Crystal & Space group & Functional & Enthalpy of formation [eV/atom] & lab value \\
\hline
monoclinic Al5Co & P2/m & PET-OMat-S (machine-learned potential) & -0.12 & - \\
monoclinic MoWO6 & Pm & rVV10 & -2.18 & - \\
orthorhombic Ta2O5 (ditantalum pentoxide) & Pmmn & GGA-PBEsol & -2.90 & Ta2O5 (phase not stated): formation enthalpy = -2047 kJ/mol (298 K) \\
triclinic Si3Ge9N16 & P1 & DFT-LDA & -0.62 & - \\